Calculated properties

r2SCAN+U predicts that NaCr₃O₈ (sodium chromium oxide) (space group C2/m, monoclinic) has an electron effective mass mn* (density of states) of 7.4 m_e, an effective density of states for electrons at T = 300 K of 5e+20 cm⁻³, an energy of the next same-spin conduction band above the lowest conduction band of 0.02 eV, a mh* of 13 m_e, a mdh* of 12 m_e and an effective DOS Nv (T = 300 K) of 1e+21 cm⁻³.